Calculated properties

CdAl4Sb4S in Cm by r²SCAN+rVV10 => formation enthalpy -0.36 eV atom⁻¹
calcite LuBO3 in R-3c by r²SCANh => formation enthalpy -3.35 eV atom⁻¹
Sb2TeSe2 in R3m by HSE06+D3 => formation enthalpy -0.23 eV atom⁻¹
Hf2CN in R-3m by r2SCAN meta-GGA => formation enthalpy -1.56 eV atom⁻¹